{"compound": "NiPdCu2", "space_group": "Pmmn", "method": "r2SCAN with spin–orbit coupling", "magnetocrystalline anisotropy K [MJ/m³]": 0.15, "magnetocrystalline anisotropy energy [meV per magnetic atom]": 0.045}
{"compound": "rhombohedral perovskite LaAlO3", "system": "magnesium–magnesium defect pair (Mg_Al–Mg_Al)", "method": "HSE06", "remark": "the host may rearrange around Mg_Al–Mg_Al(+1); the host may rearrange around Mg_Al–Mg_Al(0); a level of Mg_Al–Mg_Al may be missing", "trap level Et − Ev (1+/0) [eV]": 0.28, "trap depth Ec − Et (1+/0) [eV]": 5.19}
{"compound": "ordered Ta1.8Nb0.2O5", "space_group": "I-4", "method": "r2SCAN", "maximum phonon gap [cm⁻¹]": 8}
{"compound": "NpIr2B2C", "space_group": "I4/mmm", "method": "r2SCAN", "magnitude of the B quadrupole coupling constant [MHz]": 1.14, "B NQR frequency ν_NQR (highest line) [MHz]": 0.569, "C-site Vzz [×10²¹ V/m²]": -2.53}
{"compound": "ordered CuIn0.5Ga0.5TeSe", "space_group": "C2", "method": "r2SCAN+rVV10", "Cu RMS displacement per axis at 298 K [Å]": 0.133, "In RMS displacement per axis at 298 K [Å]": 0.114, "Ga RMS displacement per axis at 298 K [Å]": 0.108, "Te RMS displacement per axis at 298 K [Å]": 0.104, "Se RMS displacement per axis at 298 K [Å]": 0.105}
{"compound": "CsVOF3", "space_group": "Pbam", "system": "at 300 K", "method": "r2SCAN+U", "percent of heat-carrying phonon scattering due to four-phonon processes": 10, "coherences' conductivity κC as a percentage of total lattice thermal conductivity": 19}
{"compound": "C6H12Cl2MnN4O2", "space_group": "P21/c", "method": "r2SCAN with spin–orbit coupling", "m_orb(Mn) for M ∥ [−0.01 0 1] [μ_B]": 0.003, "m_orb(Mn) for M ∥ [1 0 0.11] [μ_B]": 0.003}
{"compound": "La2PtZn", "space_group": "Amm2", "method": "r2SCAN", "Pt-site Vzz [×10²¹ V/m²]": 26.6, "η of the EFG at Pt": 0.04}
{"compound": "Ca6SiN2", "space_group": "C2/m", "method": "r2SCAN+rVV10", "volume [Å³/atom]": 25}
{"compound": "Y2Pt2In", "space_group": "Cmmm", "method": "r2SCAN", "Pt-site Vzz [×10²¹ V/m²]": 37.4, "η of the EFG at Pt": 0.84}
{"compound": "Fe14IrGa", "space_group": "Cmmm", "system": "193Ir Mössbauer spectrum", "method": "r2SCAN", "quadrupole splitting (QS) at the Ir site [mm/s]": 2.35, "Ir-site Vzz [×10²¹ V/m²]": 15.1, "η of the EFG at Ir": 0.25}
{"compound": "Fe2AlB2", "space_group": "Cmmm", "method": "r2SCAN", "constant-volume heat capacity (Cv, 50 K) [J/(mol K)]": 4.0}
{"compound": "La2NiSi", "space_group": "R3m", "method": "r2SCAN", "number of electrons in occupied 3p states per Si atom": 3.0, "occupied Si 3p band center relative to the Fermi level [eV]": -2.49}
{"compound": "Mg8PtGa2", "space_group": "C2/m", "method": "r2SCAN", "Pt-site Vzz [×10²¹ V/m²]": -8.56, "η of the EFG at Pt": 0.12}
{"compound": "ordered Bi2Te1.5Se1.5", "space_group": "Cm", "system": "p-type carriers", "method": "r2SCAN with spin–orbit coupling", "remark": "The undoped crystal's own electrons and holes change the coefficient by 10 μV/K or more up to 10¹⁸ per cm³ at 300 K, up to 10¹⁹ at 600 K and up to 10²⁰ at 900 K, and the second set's often at heavier doping and lower temperature too. Those values, of which some even have their sign reversed, hang on the gap, and on giving electrons and holes the same relaxation time. r2SCAN usually makes a gap too narrow. HSE06 gives these bands a gap of 0.21 eV", "Seebeck coefficient α for a doping density of 1e+21/cm³ at 300 K [μV K⁻¹]": 28}
{"compound": "La2Pt2Te", "space_group": "P4/mbm", "method": "r2SCAN+rVV10", "Pt-site Vzz [×10²¹ V/m²]": 26.6, "η of the EFG at Pt": 0.44}
{"compound": "LaCeHgO2", "space_group": "I4mm", "method": "r2SCAN", "magnitude of the Hg quadrupole coupling constant [MHz]": 381, "Hg NQR frequency ν_NQR (highest line) [MHz]": 190, "O-site Vzz [×10²¹ V/m²]": 0.58, "magnitude of the O quadrupole coupling constant [MHz]": 0.360, "O NQR frequency ν_NQR (highest line) [MHz]": 0.101}
{"compound": "Mg2ZrIr2", "space_group": "Cmmm", "method": "r2SCAN", "Ir-site Vzz [×10²¹ V/m²]": 3.17, "η of the EFG at Ir": 0.47, "magnitude of the Ir quadrupole coupling constant [MHz]": 62.6, "Ir NQR frequency ν_NQR (highest line) [MHz]": 32.4}
{"compound": "Dy2O3", "space_group": "Ia-3", "system": "at 300 K", "method": "r2SCAN", "κph [W/m-K]": 13, "lattice thermal conductivity κl in the absence of isotopic disorder [W/m-K]": 13, "κL at 100 nm grain size [W/m-K]": 5.9, "phonon thermal diffusivity [mm²/s]": 5.7, "isochoric volumetric heat capacity [MJ/(m³ K)]": 2.27, "mode-heat-capacity-weighted average anharmonic linewidth as a percentage of frequency": 1.3}
{"compound": "KNaGdTaO5", "space_group": "P4/nmm", "method": "r2SCAN with spin–orbit coupling", "m_orb(Gd) for M ∥ c [μ_B]": 0.016, "gadolinium orbital moment m_orb for S ∥ a [μ_B]": 0.017}
{"compound": "MnIrTe4", "space_group": "P2/m", "method": "r2SCAN+rVV10", "Ir-site Vzz [×10²¹ V/m²]": 7.24, "η of the EFG at Ir": 0.98}
{"compound": "Nb2Mn3Ir", "space_group": "C2", "method": "r2SCAN", "average Bader charge of Nb [e]": 0.90, "average Bader charge of Mn [e]": 0.04, "average Bader charge of Ir [e]": -1.94}
{"compound": "SrTiO3(100) (Pm-3m) on InP(100) (F-43m)", "method": "r2SCAN+rVV10", "work of separation W_sep [J/m2]": 0.75, "shortest distance across the interface [Å]": 2.07, "interface dipole [eV]": -1.66}
{"compound": "ordered KSbTe0.5S1.5", "space_group": "P1", "method": "r2SCAN+rVV10 shifted to the HSE06 gap", "coefficient of direct absorption for 589 nm light [per μm]": 15, "ideal solar cell efficiency η (thickness L = 0.5 μm, direct absorption) [%]": 23.4}